GaLa₂Se in Cmcm by r²SCAN+rVV10 → Fermi-level density of states 0.56 per eV per atom
Pt₅Ru₃ in P4/mmm by r2SCAN meta-GGA → Fermi-level density of states 1.19 per eV per atom